optB88-vdW//rev-vdW-DF2 run on H₂* → 2 H* on CO-precovered Ru(0001) (9.8 CO/nm²), A = 1.02 nm² (remark: not checked against measurements) finished: ΔE_rxn (species adsorbed separately) = -0.60 eV
rev-vdW-DF2 run on *SiHN(C(CH₃)(NCH₃))(CH₃) dissociation to *SiN(C(CH₃)(NCH₃))(CH₃) + *H on the Si termination of RhSi(011) (MnP-type cell with b < a < c) (remark: not checked against measurements) finished: ΔE_rxn (species adsorbed separately) = 0.01 eV
optB88-vdW//rev-vdW-DF2 run on N₂* → 2 N* on O-precovered Rh(111) (9.9 O/nm²), A = 1.01 nm² (remark: not checked against measurements; the layer rearranges into a higher form than its reference, and a lower one may exist; the search may have missed a lower arrangement of the layer) finished: ΔE_rxn (species adsorbed separately) = 2.61 eV
r²SCAN+rVV10 run on amorphous SiO2 with 4.1 OH per nm², reaction O-H* + (O)2InMe* → (O)3In* + CH4 (later ligand exchange; following O-H* + InMe3 → O-InMe2* + CH4 and then O-H* + O-InMe2* → (O)2InMe* + CH4; the grafted In is bonded to two O of the surface), 1.45 nm² cell (remark: not checked against measurements; may be largely strain; one patch of a glass that a learned potential made) finished: reaction energy with products at infinite separation = 0.45 eV
r²SCAN+rVV10//rev-vdW-DF2 run on CHCHCHCHCCHC* → CCHCHCHCCHC* + H* on Ir(111) (remark: not checked against measurements) finished: ΔE_rxn (species adsorbed separately) = -0.26 eV
ωB97M-V//r²SCAN+rVV10 with a CCSD(T) cluster correction run on amorphous Si₂N₂O with surface coverages of 1.7 nm⁻² for NH₂, 3.4 nm⁻² for OH and 3.4 nm⁻² for NH, reaction O-H* + Si2H6 → O-SiH2(SiH3)* + H2, supercell area of 1.18 nm² (remark: not checked against measurements; its edge-sharing tetrahedra may be unusually reactive; one patch of a glass that a learned potential made; the slab has a lower form) finished: ΔE_rxn (separated reactants → adsorbed products) = -1.03 eV, reaction energy between isolated reactants and isolated products = -1.05 eV
optB88-vdW//r²SCAN+rVV10 run on clean (110) surface of tungsten, reaction MoCl5 → MoCl4* + Cl* at a full inhibitor layer of pyrrole (bound by pyrrole → C4H4N* + ½ H2; 4.7 per nm²), supercell area of 1.48 nm² (remark: not checked against measurements) finished: ΔE_rxn (separated reactants → adsorbed products) = -0.90 eV
rev-vdW-DF2 run on dissociation of adsorbed MoBr into adsorbed Mo and Br on Si-terminated tetragonal MoSi₂(112) (remark: this method puts whole depositions too far uphill) finished: ΔE_rxn (species adsorbed separately) = 0.69 eV
optB88-vdW//rev-vdW-DF2 run on reaction MoHCp(CO)* → MoH(CO)* + (Cp)* on Mo(110) (remark: this method puts whole depositions too far uphill) finished: ΔE_rxn (species adsorbed separately) = 0.38 eV
rev-vdW-DF2//r²SCAN+rVV10 run on amorphous Si₃N₄ surface with 4.3 NH₂ nm⁻² and 4.3 NH nm⁻², reaction [C4H10N]H* + Ru(EtCp)2 → [C4H10N]Ru(EtCp)* + EtCpH (Ru(EtCp)2 = bis(ethylcyclopentadienyl)ruthenium) at a full inhibitor layer of butylamine (bound by BuNH2 → C4H11N*; 1.7 per nm²), supercell area of 1.16 nm² (remark: not checked against measurements; its edge-sharing tetrahedra may be unusually reactive; one patch of a glass that a learned potential made; other bonds change too; the slab has a lower form) finished: reaction energy between isolated reactants and isolated products = 0.97 eV
RPBE//rev-vdW-DF2 run on SiCl₂F₂* → SiClF₂* + Cl* on the Si-terminated CoSi₂(111) surface (remark: not checked against measurements) finished: ΔE_rxn (species adsorbed separately) = -0.36 eV
r²SCAN+rVV10//rev-vdW-DF2 run on CHNH(ads) → HCN(ads) + H(ads) on NiSi(010) (Ni/Si termination, b < a < c) (remark: not checked against measurements) finished: ΔE_rxn (species adsorbed separately) = 0.20 eV
rev-vdW-DF2 run on reaction Al(CH3CH(CH3)O)(C2H5)* → Al(CH3CH(CH3)O)* + C2H5* on Al-terminated γ-TiAl(110) (remark: this method puts whole depositions too far uphill) finished: ΔE_rxn (species adsorbed separately) = 0.86 eV
rev-vdW-DF2 run on the reaction dmap* + HI* → Hdmap* + I* on Ni(111), Hdmap: 1-dimethylamino-2-propanol, dmap: 1-dimethylamino-2-propoxide (remark: not checked against measurements) finished: ΔE_rxn (species adsorbed separately) = -1.15 eV
HSE06-D3(BJ)//r²SCAN+rVV10 run on otherwise clean Si(001)-2×1, with one C atom just under the site, reaction Cl* + H* → HCl(g) (recombinative desorption) at neighbouring atoms of two dimers in one row (Si-Cl and Si-H), 2.36 nm² cell (remark: not checked against measurements; a bare dimer is flat rather than buckled in some state; a state with two lone dangling bonds may have a lower, spin-polarized form) finished: reaction energy with products at infinite separation = 3.12 eV, reaction energy, final state = products on the surface before desorption = 2.75 eV, energy of desorption of the gaseous product = 0.36 eV
rev-vdW-DF2 run on NbF₃* → NbF₂* + F* on the Si-terminated NbSi₂(101̄2) surface (remark: this method puts whole depositions too far uphill; the surface itself rearranges) finished: ΔE_rxn (species adsorbed separately) = -0.15 eV
RPBE//rev-vdW-DF2 run on hydrogen transfer to the surface (AlH(CH₃)₂* → Al(CH₃)₂* + H*) on θ-CuAl₂(001) with Al termination and an initial Cu adatom density of 21.9 nm⁻², A = 1.46 nm² (remark: this method puts whole depositions too far uphill; the surface itself rearranges; the layer rearranges into a lower form than its reference; it may split as it lands; an adsorbed state may be short-lived; the layer has a lower arrangement that the search missed; the layer is metastable; the products may have a lower form, or attract) finished: ΔE_rxn (species adsorbed separately) = 1.21 eV
r²SCAN+rVV10//rev-vdW-DF2 run on the reaction HN(CH3)2* → N(CH3)2* + H* on N-terminated ε-TaN(10-11) (remark: not checked against measurements) finished: ΔE_rxn (species adsorbed separately) = -0.93 eV
rev-vdW-DF2 run on Al(N(CH₃)₂)F₂* → Al(N(CH₃)₂)F* + F* on the Al/Rh-terminated RhAl(110) surface (remark: this method puts whole depositions too far uphill) finished: ΔE_rxn (species adsorbed separately) = 0.66 eV
RPBE//rev-vdW-DF2 run on C₂H₄* → CH₂CH* + H* on the Si-terminated Mo₅Si₃(110) surface (remark: not checked against measurements) finished: ΔE_rxn (species adsorbed separately) = 0.43 eV
rev-vdW-DF2//r²SCAN+rVV10 run on RuAl(110) with 4.0 Br per square nanometre adsorbed on its terrace, etch step *AlBr + *Br → AlBr2(g) (the Al is an adatom, and takes Br from the terrace), cell area 1.00 nm² (remark: not checked against measurements; its electronic state is in doubt; other bonds change too; r2SCAN+rVV10's magnetism here may be an artefact) finished: ΔE_r for forming the adsorbed products, before they desorb = 0.01 eV
r²SCAN+rVV10//rev-vdW-DF2 run on the reaction PF2* → PF* + F* on Si-terminated NiSi2(111) (remark: not checked against measurements) finished: ΔE_rxn (species adsorbed separately) = -1.05 eV
r²SCAN+rVV10 run on bare (100) face of TiN, reaction Ru(EtCp)(dmpd) → Ru(dmpd)* + EtCp* (Ru(EtCp)(dmpd) = (2,4-dimethylpentadienyl)(ethylcyclopentadienyl)ruthenium), supercell area of 1.16 nm² (remark: not checked against measurements) finished: ΔE_rxn (separated reactants → adsorbed products) = -0.95 eV
RPBE//rev-vdW-DF2 run on CF₃C(O)CC(O)CF(O)O* → CF₃C(O)CC(O)CFO* + O* on Cu(111) (remark: not checked against measurements) finished: ΔE_rxn (species adsorbed separately) = -0.66 eV